Calculated properties

We ran DFT (PBEsol) on LiZrIrSn (F-43m) and found that its volume is 16.5 Å³ per atom.